InGaZnO$_4$ in the amorphous phase, O atom (bonded to 2 In, 1 Ga and 1 Zn; 3.86 Å from the defect) at interstitial H (charge -1; as a hydroxyl; nearest metals Zn at 2.4 Å, Zn at 2.5 Å, In at 2.6 Å, Zn at 3.0 Å and Ga at 3.4 Å) by HSE06 on r²SCAN geometries (remark: such values missed their lab check; a learned potential made the glass; metals trap two of the electrons, and in HSE06 such forms are almost never as stable as charge +1) -> ¹⁷O quadrupolar coupling constant C_Q -2.10 MHz
amorphous In-Ga-Zn oxide (In:Ga:Zn = 3:1:2), O atom (bonded to 1 In and 3 Zn; 3.10 Å from the defect) at an O vacancy (charge 0; the missing O was bonded to 1 In, 1 Ga and 2 Zn; nearest metals Ga at 1.7 Å, In at 1.9 Å, Zn at 2.4 Å, Zn at 2.9 Å and Zn at 2.9 Å) by r2SCAN (remark: such values missed their lab check; a learned potential made the glass; includes a lasting rearrangement of the glass) -> ¹⁷O quadrupolar coupling constant C_Q -2.02 MHz, EFG asymmetry parameter η 0.60